DFT results

Q: What does ωB97M-V/C-PCM//B3LYP-D4 give for the aqueous reaction H2O + C6H8O3Si (SMILES O[Si](O)(O)c1ccccc1) → Si(OH)4 + C6H6 (SMILES c1ccccc1) (undissociated molecules at 1 mol/L in pure water, no explicit solvent) (remark: checked against only a few measurements)?
A: The Gibbs energy of reaction at 25 °C is -113.7 kJ/mol.